DFT results

[HSE06-D3(BJ)//r2SCAN+rVV10] (0001) surface of β-Si3N4 terminated by NH2 (6.0 nm⁻²) and NH (6.0 nm⁻²), etch step (*N)2(*NH)Ti(NH2) + HF(g) + H2O(g) → (*N)2(*NH)TiF + H2O(g) + NH3(g) (HF replacing NH2, with H2O as the proton's relay; Ti in place of the reacting Si atom), A_cell = 1.50 nm² (remark: not checked against measurements; a proton is already shared or passed in the adsorbed state): co-adsorption energy of both molecules before reaction (negative if bound) = -1.63 eV
[HSE06-D3(BJ)//r2SCAN+rVV10] α-quartz SiO2(10-10) with a vicinal silanol density of 7.6 nm⁻², etch step (*O)3Si(OH) + HF(g) + HF(g) → (*O)2SiF(OH) + *OH + HF(g) (HF breaking the Si-O back bond, with a second HF as the proton's relay), A_cell = 1.31 nm² (remark: not checked against measurements): co-adsorption energy of both molecules before reaction (negative if bound) = -1.11 eV, reaction energy (from the separated reactants to the separated products) = 1.55 eV, reaction energy (from the separated reactants to the separated products, at the best site found) = -0.31 eV, reaction energy (from the separated reactants to the adsorbed products, before desorption) = 0.84 eV